Calculated properties

As measured, NbSi2 (P6222) has a formation enthalpy of -138.2 kJ/mol, or -0.4774 eV/atom. hexagonal NbSi₂ was studied in PBE (remark: doubtful: it includes the strain energy of another functional's geometry), where its ΔH_f equals -0.56 eV atom⁻¹.

Rb2Sn2O3 (space group R-3m) was studied in MACE-MPA-0+D3(BJ) (machine-learned potential), where its ΔH_f equals -1.61 eV atom⁻¹.

Within vdW-DF-C09, Hf2Zr3C2N3 (space group Immm) (remark: doubtful: it includes the strain energy of another functional's geometry) is found to have a ΔH_f of -1.81 eV atom⁻¹.

SnGeSi₁₄ (space group Cm) was studied in LDA (remark: doubtful: it includes the strain energy of another functional's geometry), where its ΔH_f equals 0.05 eV atom⁻¹.

When Cr3Si (Pm-3n) is measured, the formation enthalpy is -138.1 kJ/mol, or -0.3578 eV/atom (A15). A15 Cr₃Si was studied in SevenNet-0 (machine-learned potential), where its ΔH_f equals -0.44 eV atom⁻¹.

Within PET-OMat-S+D3(BJ) (machine-learned potential), a two-dimensional structure of BiSbSe₂Te (space group R3m) (1 monolayer) is found to have a ΔH_f of -0.18 eV atom⁻¹.

the hafnium zirconium carbide HfZr₇C₈ (space group C2/m) was studied in r2SCAN+rVV10 (remark: doubtful: it includes the strain energy of another functional's geometry), where its ΔH_f equals -1.09 eV atom⁻¹.

A two-dimensional structure of SnGeSb₄Te₄Se₄ was studied in PBE (remark: doubtful: it includes the strain energy of another functional's geometry), where its ΔH_f equals -0.18 eV atom⁻¹.

BiSbSeTe₂ (space group P2/m) was studied in PBE+D3(BJ), where its ΔH_f equals -0.25 eV atom⁻¹.

Within MACE-MPA-0 (machine-learned potential), Ru₁₁Pt intermetallic (space group Pmm2) is found to have a ΔH_f of 0.01 eV atom⁻¹.

Within BLYP, the lanthanum iridium silicide LaIrSi₃ (space group I4mm) (remark: doubtful: it includes the strain energy of another functional's geometry) is found to have a ΔH_f of -0.63 eV atom⁻¹.

the indium scandium aluminum oxide InSc₂AlO₆ (space group R3) was studied in r2SCAN (remark: doubtful: it includes the strain energy of another functional's geometry), where its ΔH_f equals -3.14 eV atom⁻¹.

A two-dimensional structure of tungsten molybdenum telluride WMoTe₄ (space group Pmma) (1 monolayer) was studied in WC (remark: doubtful: it includes the strain energy of another functional's geometry), where its ΔH_f equals -0.12 eV atom⁻¹.

Within PBE+D3(BJ), Mg₂Cd₄ZnHgTe₈ (space group Imm2) (remark: doubtful: it includes the strain energy of another functional's geometry) is found to have a ΔH_f of -0.42 eV atom⁻¹.

In₃Al₂P₄As (space group R3m) was studied in PBEsol+D3(BJ) (remark: doubtful: it includes the strain energy of another functional's geometry), where its ΔH_f equals -0.25 eV atom⁻¹.

Within PBE, SnSi₂Ge₃ (space group P3m1) is found to have a ΔH_f of 0.08 eV atom⁻¹.